DFT results

Zn₃Ir₃Co₂ intermetallic (space group Pmmm), (1,1) superlattice
functional: PBEsol+DMFT
maximum PM-phase persistent d-shell moment: 1.013 μB
largest instantaneous d-shell magnetic moment: 1.649 μB
m*/m_band: 2.024

niobium tungsten carbide NbWC₂ (space group Pmc2₁), (2,2) superlattice
functional: PBEsol+DMFT
maximum PM-phase persistent d-shell moment: 0.063 μB
largest instantaneous d-shell magnetic moment: 1.655 μB
m*/m_band: 1.034